compound & symmetry & case & method & remark & result \\
\hline
ordered Hf$_{0.5}$Zr$_{0.5}$O$_{2}$ & Pc & C at the O position (C$_{O}$), 1Hf+2Zr-coordinated O site (mean 2.11 Å), net spin polarization 1 μB in the +1 charge state and 0 μB in the 0 charge state, +1 state taken in its metastable configuration & r2SCAN + one-dimensional multiphonon theory with HSE06 coupling & one charge is never the lowest (negative U); the host also self-traps holes; depends on where the coupling is taken; such values missed their lab check badly, and real capture can be far faster & σ$_{p}$ (direct multiphonon, 300 K, q = 0) 6.5e-19 cm² \\
m-ZrO$_{2}$ & - & C interstitial (C$_{i}$), spin-polarized, total moment 1 μB at charge state -3 and 0 μB at charge state -4, not the lowest-energy structure but a metastable one at charge state -4 & HISS + one-dimensional multiphonon theory with HSE06 coupling & one charge is never the lowest (negative U); the same atoms are lower as another defect; the repulsion is overstated; such values missed their lab check badly, and real capture can be far faster & direct non-radiative multiphonon capture cross-section for electrons at 300 K, defect initially in charge state -3 1.6e-19 cm² \\
monoclinic Ga$_{2}$O$_{3}$ & - & Ta at the Ga position (Ta$_{Ga}$), Ga site surrounded by 6 O atoms averaging 2.00 Å away, m$_{tot}$(q = +2) = 0 μB, m$_{tot}$(q = +1) = 1 μB & HISS + one-dimensional multiphonon theory with HSE06 coupling & other routes probably dominate; near or past the s-wave limit, so it only shows fast capture; such values missed their lab check badly, and real capture can be far faster & direct non-radiative multiphonon capture cross-section for electrons at 300 K, defect initially in charge state +2 5e-13 cm² \\
β-Si$_{3}$N$_{4}$ & - & C at the Si position next to C at the Si position (C$_{Si}$–C$_{Si}$), spin-polarized, total moment 0 μB at charge state -2 and 1 μB at charge state -3, not the lowest-energy structure but a metastable one at charge state -2 & r2SCAN + one-dimensional multiphonon theory with HSE06 coupling & it has rearranged away from the named sites; one charge is never the lowest (negative U); the carrier changes its orbital on the way; one vibration describes it poorly; from an extrapolated curve; the repulsion is overstated; such values missed their lab check badly, and real capture can be far faster & direct non-radiative multiphonon capture cross-section for electrons at 300 K, defect initially in charge state -2 4.4e-21 cm² \\
α-quartz SiO2 & P3221 & Ag on Si's site, net spin 1 μB at charge -2 and 0 μB at charge -3, in a metastable form at charge -2 & HSE06 + one-dimensional multiphonon theory & an unsure charge correction; one vibration describes it poorly; the repulsion is overstated; such values missed their lab check badly, and real capture can be far faster & direct non-radiative multiphonon capture cross-section for electrons at 300 K, defect initially in charge state -2 6.6e-24 cm²; direct non-radiative multiphonon capture cross-section for electrons at 450 K, defect initially in charge state -2 9.6e-23 cm²; electron trapping coefficient at 300 K via direct multiphonon emission, trap charge state -2 prior to capture 1.1e-16 cm³/s; E$_{a}$ of the electron capture cross section around 300 K, defect initially in charge state -2 0.18 eV \\
monoclinic HfO$_{2}$ & P2$_{1}$/c & Mg at the Hf position next to the O vacancy (Mg$_{Hf}$–V$_{O}$), O sublattice position coordinated by 3 Hf atoms, mean separation 2.08 Å, total spin magnetization 1 μB (charge state -1), 0 μB (charge state -2), metastable state of the -2 defect & HISS + one-dimensional multiphonon theory with HSE06 coupling & such values missed their lab check badly, and real capture can be far faster & direct non-radiative multiphonon capture cross-section for electrons at 300 K, defect initially in charge state -1 2.2e-17 cm² \\
4H-SiC & - & Mg at the Si position next to Si on the C site (Mg$_{Si}$–Si$_{C}$), on the hexagonal site of Si and the quasi-cubic site of C, magnetic moment 1 μB at charge +1 and 0 μB at charge 0, metastable configuration at charge 0 & HISS + one-dimensional multiphonon theory with HSE06 coupling & it has rearranged away from the named sites; one charge is never the lowest (negative U); other routes probably dominate; such values missed their lab check badly, and real capture can be far faster & direct non-radiative multiphonon capture cross-section for electrons at 300 K, defect initially in charge state +1 4.3e-24 cm² \\
gallium phosphide GaP & - & Ni at the Ga position (Ni$_{Ga}$), net spin moment: 3 μB for charge 0, 2 μB for charge -1 & DD-r2SCAN + one-dimensional multiphonon theory with HSE06 coupling & from an extrapolated curve; such values missed their lab check badly, and real capture can be far faster & σ$_{p}$ (direct multiphonon, 300 K, q = -1) 5.4e-16 cm² \\
aluminum nitride AlN & - & Mo at the Al position (Mo$_{Al}$), net spin moment: 4 μB for charge -1, 5 μB for charge -2 & r2SCAN + one-dimensional multiphonon theory with HSE06 coupling & such values missed their lab check badly, and real capture can be far faster & direct non-radiative multiphonon capture cross-section for electrons at 300 K, defect initially in charge state -1 1.9e-18 cm² \\
Ge & - & Ge vacancy next to a F interstitial (V$_{Ge}$–F$_{i}$), net spin moment: 2 μB for charge -1, 1 μB for charge -2 & r2SCAN + one-dimensional multiphonon theory with HSE06 coupling & the spin is unsure; a lower electronic state was found; from an extrapolated curve; such values missed their lab check badly, and real capture can be far faster & direct non-radiative multiphonon capture cross-section for electrons at 300 K, defect initially in charge state -1 1.2e-15 cm² \\
zinc telluride ZnTe & - & Ge at the Zn position (Ge$_{Zn}$), net spin moment: 0 μB for charge +2, 1 μB for charge +1 & HSE06 + one-dimensional multiphonon theory & other routes probably dominate; depends on where the coupling is taken; such values missed their lab check badly, and real capture can be far faster & σ$_{p}$ (direct multiphonon, 300 K, q = +1) 7e-20 cm²; σ$_{p}$ (direct multiphonon, 150 K, q = +1) 8.3e-21 cm²; σ$_{p}$ (direct multiphonon, 450 K, q = +1) 1.6e-19 cm²; nonradiative hole capture coefficient at 300 K, direct multiphonon emission, for a centre initially in charge state +1 9.5e-13 cm³/s; local Arrhenius activation energy of the cross-section for capturing a hole at charge +1, near 300 K 0.06 eV \\
Si & - & substitutional N next to substitutional Se (N$_{Si}$–Se$_{Si}$), net spin moment: 0 μB for charge +1, 1 μB for charge 0 & r2SCAN + one-dimensional multiphonon theory with HSE06 coupling & depends on the cell's size; other routes probably dominate; such values missed their lab check badly, and real capture can be far faster & direct non-radiative multiphonon capture cross-section for electrons at 300 K, defect initially in charge state +1 2.2e-14 cm² \\
antiferrodistortive SrTiO$_{3}$ & - & Co at the Ti position (Co$_{Ti}$), net spin moment: 2 μB for charge +1, 1 μB for charge 0 & DD-r2SCAN + one-dimensional multiphonon theory with HSE06 coupling & the same atoms are lower as another defect; the spin is unsure; depends on the cell's size; may include a distortion of the host itself; such values missed their lab check badly, and real capture can be far faster & σ$_{p}$ (direct multiphonon, 300 K, q = 0) 1.6e-15 cm² \\
alpha-Al$_{2}$O$_{3}$ & R$\bar{3}$c & C at the Al position next to the O vacancy (C$_{Al}$–V$_{O}$), spin-polarized, total moment 0 μB at charge state +1 and 1 μB at charge state 0, not the lowest-energy structure but a metastable one at charge state +1 & HISS + one-dimensional multiphonon theory with HSE06 coupling & it has rearranged away from the named sites; one charge is never the lowest (negative U); such values missed their lab check badly, and real capture can be far faster & σ$_{p}$ (direct multiphonon, 300 K, q = 0) 1.6e-22 cm² \\
indium gallium zinc oxide InGaZnO$_{4}$ & P2/m & Ga on the Zn site next to the In vacancy (Ga$_{Zn}$–V$_{In}$), cation-ordered model, 6-fold O-coordinated In site, mean neighbour distance 2.19 Å, spin moment 2 μB at charge +2 and 1 μB at charge +1 & HSE06 + one-dimensional multiphonon theory & the same atoms are lower as another defect; from an extrapolated curve; such values missed their lab check badly, and real capture can be far faster & σ$_{p}$ (direct multiphonon, 300 K, q = +1) 6.9e-19 cm²; σ$_{p}$ (direct multiphonon, 150 K, q = +1) 4.4e-20 cm²; σ$_{p}$ (direct multiphonon, 450 K, q = +1) 2.5e-18 cm²; nonradiative hole capture coefficient at 300 K, direct multiphonon emission, for a centre initially in charge state +1 5.6e-12 cm³/s; local Arrhenius activation energy of the cross-section for capturing a hole at charge +1, near 300 K 0.09 eV \\
rutile (TiO$_{2}$) & - & Hg at the Ti position (Hg$_{Ti}$), spin-polarized, total moment 0 μB at charge state 0 and 1 μB at charge state -1, not the lowest-energy structure but a metastable one at charge state 0 & HISS + one-dimensional multiphonon theory with HSE06 coupling & one charge is never the lowest (negative U); depends on the cell's size; the host also self-traps holes; other routes probably dominate; such values missed their lab check badly, and real capture can be far faster & σ$_{p}$ (direct multiphonon, 300 K, q = -1) 2e-18 cm² \\
gallium arsenide GaAs & - & S at the As position next to a H interstitial (S$_{As}$–H$_{i}$), spin-polarized, total moment 0 μB at charge state +2 and 1 μB at charge state +1, not the lowest-energy structure but a metastable one at charge state +1 & HISS + one-dimensional multiphonon theory with HSE06 coupling & one charge is never the lowest (negative U); the pair isn't bound at some charges; from an extrapolated curve; such values missed their lab check badly, and real capture can be far faster & direct non-radiative multiphonon capture cross-section for electrons at 300 K, defect initially in charge state +2 5.6e-14 cm² \\
wurtzite ZnO & P63mc & Cu on Zn's site next to a vacancy of Zn, net spin 3 μB at charge 0 and 2 μB at charge -1 & HSE06 + one-dimensional multiphonon theory & a lower electronic state was found; the carrier changes its orbital on the way; from an extrapolated curve; such values missed their lab check badly, and real capture can be far faster & direct non-radiative multiphonon capture cross-section for electrons at 300 K, defect initially in charge state 0 1.1e-18 cm²; direct non-radiative multiphonon capture cross-section for electrons at 150 K, defect initially in charge state 0 1.5e-19 cm²; direct non-radiative multiphonon capture cross-section for electrons at 450 K, defect initially in charge state 0 4e-18 cm²; electron trapping coefficient at 300 K via direct multiphonon emission, trap charge state 0 prior to capture 2.5e-11 cm³/s; E$_{a}$ of the electron capture cross section around 300 K, defect initially in charge state 0 0.09 eV \\
argutite (GeO$_{2}$) & - & Pt at the Ge position (Pt$_{Ge}$), net spin moment: 1 μB for charge +1, 0 μB for charge 0 & HSE06 + one-dimensional multiphonon theory & such values missed their lab check badly, and real capture can be far faster & σ$_{p}$ (direct multiphonon, 300 K, q = 0) 5.1e-15 cm²; σ$_{p}$ (direct multiphonon, 150 K, q = 0) 7.5e-15 cm²; σ$_{p}$ (direct multiphonon, 450 K, q = 0) 4e-15 cm²; nonradiative hole capture coefficient at 300 K, direct multiphonon emission, for a centre initially in charge state 0 5.3e-08 cm³/s; local Arrhenius activation energy of the cross-section for capturing a hole at charge 0, near 300 K -0.02 eV \\
hexagonal La2O3 & P-3m1 & Cr on La's site, net spin 5 μB at charge -2 and 4 μB at charge -3 & HISS + one-dimensional multiphonon theory with HSE06 coupling & one charge is never the lowest (negative U); the spin is unsure; it has rearranged away from the named sites; such values missed their lab check badly, and real capture can be far faster & direct non-radiative multiphonon capture cross-section for electrons at 300 K, defect initially in charge state -2 2.7e-18 cm² \\
bixbyite In$_{2}$O$_{3}$ & - & Re at the In position (Re$_{In}$), In site surrounded by 6 O atoms averaging 2.19 Å away, m$_{tot}$(q = +4) = 0 μB, m$_{tot}$(q = +3) = 1 μB & HSE06 + one-dimensional multiphonon theory & from an extrapolated curve; other routes probably dominate; depends on where the coupling is taken; such values missed their lab check badly, and real capture can be far faster & direct non-radiative multiphonon capture cross-section for electrons at 300 K, defect initially in charge state +4 2.4e-19 cm²; direct non-radiative multiphonon capture cross-section for electrons at 150 K, defect initially in charge state +4 9.9e-20 cm²; direct non-radiative multiphonon capture cross-section for electrons at 450 K, defect initially in charge state +4 8e-19 cm²; electron trapping coefficient at 300 K via direct multiphonon emission, trap charge state +4 prior to capture 6.1e-12 cm³/s; E$_{a}$ of the electron capture cross section around 300 K, defect initially in charge state +4 0.06 eV \\